Simulation summary

When the (013) surface of Zr3AsSe [Pnma] is calculated with RPBE, the RPBE ΔE_ads(*C) is 0.98 eV, the RPBE ΔE_ads(*O) is -2.78 eV and the RPBE adsorption energy difference E_ads(C) − E_ads(O) is 3.76 eV.
When the (120) surface of CdBe3Se4 [Pna21] is calculated with r2SCAN+rVV10, the γ_surf is 0.56 J/m2.